Computed values

When triclinic Ag10Si4O13 in No. 2 is calculated with BSE on r²SCAN, the X-ray linear dichroism (XLD) at the oxygen K edge is 1.41 Mb and the E_CBM − E_peak for the first O K-edge XANES peak (BSE) is -0.3 eV.

We ran BSE on r²SCAN on orthorhombic LaYO3 in Pnma and found that its X-ray linear dichroism (XLD) at the oxygen K edge is 0.96 Mb and its E_CBM − E_peak for the first O K-edge XANES peak (BSE) is 0.7 eV.

When holmium orthoaluminate perovskite is calculated with BSE on r²SCAN, the X-ray linear dichroism (XLD) at the oxygen K edge is 1.40 Mb and the E_CBM − E_peak for the first O K-edge XANES peak (BSE) is 0.6 eV.

When hexagonal Nd3UO6Cl3 in No. 176 is calculated with BSE on r²SCAN, the X-ray linear dichroism (XLD) at the oxygen K edge is 0.30 Mb and the E_CBM − E_peak for the first O K-edge XANES peak (BSE) is 0.8 eV.